DFT-PBEsol predicts that Al3In2N3Sb2 (Cm) has a volume of 18.4 Å³ per atom.